Simulation summary

Ti5Sn3O16 (titanium tin oxide) (P-4m2) by r²SCAN+U => G 54 GPa, E 147 GPa
YMgHf2N4 (yttrium magnesium hafnium nitride) (Imma) by r2SCAN => width of the transparency window above the lowest plasmon 1.14 eV, bandwidth of hyperbolic dispersion 0.00 eV, CIELAB chroma 28, color coordinate L* 31, colour coordinate a* 6, b* color value (+ yellow, − blue) -27
Ti5V2MnFe16Si8 (I4/mmm), double counting: fixed, bands: r2scan, kelvin: 600 by r²SCAN+DMFT at 600 K with a fixed double counting, paramagnetic, with an assumed rate for phonons (remark: with mostly assumed scattering) => electrical resistivity at 600 K from dynamical mean-field theory 1128 uOhm cm, DFT+DMFT thermopower S(600 K) -68 μV/K
Ba3Tb4O9 (barium terbium oxide) (P21), (11-1) face by r2SCAN (remark: perhaps lowered by a distortion) => specific surface energy 0.9 J/m^2
GaAl3N4 (P-43m), temperature: 300 by Boltzmann equation in r²SCAN => average lattice thermal conductivity at room temperature (r2SCAN) 123.2 W/(m K), lowest directional κ_L at room temperature (r2SCAN, phonon BTE) 123.15 W/(m K), highest-to-lowest directional ratio of lattice thermal conductivity κ_l at room temperature obtained by solving the BTE with r2SCAN force constants 1.00, mean ratio of phonon line width to phonon frequency at room temperature (DFT-BTE, r2SCAN) 0.30 %, relative coherence contribution to the lattice thermal conductivity at room temperature (BTE, r2SCAN) 1.00 %
intermetallic LiScAu6 (Fm-3m), (331) face by r2SCAN => specific surface energy 1.0 J/m^2
TlOs2O2Br4 (Cmmm), spin-orbit: if heavy by Ziman's formula (on r²SCAN's electron-phonon coupling, with PBEsol's spin-orbit correction) => r2SCAN phonon-limited temperature coefficient of resistivity α at room temperature with any correction for spin-orbit coupling 0.372 % per K
CuAu2TaSe4 (P-42m), temperature: 600, bands: hse06, carriers: electrons, doping: 19 by strained cells' stresses (r²SCAN) => longitudinal modulus C_L as entered in AMSET 59 GPa